Computed values

crystal, case, theory, remark, nuclear quadrupole coupling constant C_Q of ¹⁷O [MHz]
amorphous 3:2:1 indium-gallium-zinc oxide, "O atom (bonded to 3 In and 1 Zn; 3.19 Å from the defect) at an O vacancy (charge +2; the missing O was bonded to 4 In; nearest metals In at 2.3 Å, In at 2.5 Å, In at 2.6 Å, In at 2.9 Å and In at 3.2 Å)", LAK on r2SCAN geometries, "such values missed their lab check; a learned potential made the glass; the sign means little, as η is near 1", -2.36